Calculated properties

Compound, Space group, lab value, Functional, Remark, Result
cubic Ba2ZnMoO6, Fm-3m, -, derived from AFQMC on cohesion (with the RPA's size correction), -, correlation component E_coh^corr of the cohesive energy 2.57 eV atom⁻¹
rhombohedral Sc2Mn2Fe15, R-3m, -, r²SCAN, -, net magnetic moment μ 2.3 μB/atom
monoclinic Mg4SiS6, Cc, -, the RPA on a reaction (on r²SCAN's orbitals), -, ΔE_RPA for loss of S(s) 1.05 eV per S atom
Ba2TeF2, I4/mmm, -, GW (G₀W₀@HSE06), -, calculated bandgap energy 4.3 eV
orthorhombic LiMo2O4, Imma, -, "r²SCAN+DMFT at 600 K, paramagnetic", -, "max. local √⟨m_z²⟩ (DMFT) 2.14 Bohr magnetons; largest long-time local moment (z component, paramagnetic DMFT) 1.58 Bohr magnetons; DMFT band gap in the paramagnetic phase 0.0 eV"
tetragonal LiBaAgAs2, I-4m2, -, HSE, -, calculated bandgap energy 0.0 eV
P2O3F4, Cmcm, -, G₀W₀@r²SCAN, -, calculated G0W0+SOC direct band gap 10.93 eV; calculated offset of the smallest direct gap above the band gap in G0W0 with SOC 0.05 eV
tetragonal FeCo5Ga4, P4/mmm, -, r²SCAN, -, density 8.98 g/cc; energy relative to the most stable decomposition products 14 meV per atom; cohesive energy 4.17 eV atom⁻¹; DOS at the Fermi level 0.26 per eV per atom
orthorhombic Cu2ZnSnSe2S2, Fmm2, -, the RPA on formation and cohesion (on r²SCAN's orbitals), from white Sn, formation energy in the random phase approximation -0.55 eV atom⁻¹
hexagonal Hf5Ge3(10-12) surface, P63/mcm, -, r²SCAN, -, E_vac − EF 4.0 eV
monoclinic LuV2O6, C2/m, -, HSE, -, formation energy from the elements -2.8 eV atom⁻¹
tetragonal TbMn2Ge2, I4/mmm, -, r²SCAN, -, atomic volume 18 Å3/atom
tetragonal TiCr2Ni9(001) surface, P4/mmm, -, GGA-PBEsol, -, surface energy 2.8 J/m^2
fluorite-type uranium dinitride(110) surface, -, -, r²SCAN, -, surface energy 1.5 J/m^2
orthorhombic TiAsTe, Immm, -, r²SCAN, -, density 6.83 g/cc; energy relative to the most stable decomposition products 14 meV per atom; cohesive energy 4.03 eV atom⁻¹; DOS at the Fermi level 0.12 per eV per atom
Eu2ZnGe3, P63/mmc, -, r²SCAN, the magnetic order is undecided, highest magnetic moment on any atom 6.80 Bohr magnetons; magnetic polarization J 0.00 T; magnitude of the spin polarization at the Fermi level 0.00 %; E(lowest non-FM order) − E(FM) -1 meV per magnetic atom
K2NiF4-type Ba2RuO4, -, -, r²SCAN, the magnetic order is undecided, net magnetic moment μ 0.3 μB/atom
orthorhombic Rb6Au2Se(001) surface, Immm, -, r²SCAN+rVV10, -, E_vac − EF 2.3 eV
rhombohedral ZrTi3N4, R-3m, -, linear response in r²SCAN, -, λep (r2SCAN) 0.78
orthorhombic CuFeO(PO4), Pnma, -, r²SCAN, -, density 4.41 g/cc; energy relative to the most stable decomposition products -11 meV per atom; cohesive energy 5.06 eV atom⁻¹
tetragonal Ti4Fe3Rh, P4/mmm, -, r²SCAN, -, density 7.07 g/cc; energy relative to the most stable decomposition products 4 meV per atom; cohesive energy 5.16 eV atom⁻¹; DOS at the Fermi level 0.44 per eV per atom
rhombohedral Al4C3, R-3m, formation enthalpy = -0.309 eV/atom (298 K), r²SCAN+rVV10, -, formation energy from the elements -0.2 eV atom⁻¹
triclinic Na4VO4(111) surface, P-1, -, r²SCAN, may be polar, surface energy 0.5 J/m^2
tetragonal LaFe9Si4(110) surface, I4/mcm, -, r²SCAN, -, surface energy 1.9 J/m^2